First-principles data

[r2SCAN] monoclinic Hf8NbC6 [C2/m] (remark: doubtful: it includes the strain energy of another functional's geometry): enthalpy of mixing ΔH_mix from the R-3m end members Hf3C2 and Nb3C2 = 6.915 meV atom⁻¹